Simulation summary

Sc4ZrN4 (I4/m)
functional: r²SCAN
E_f: -1.89 eV atom⁻¹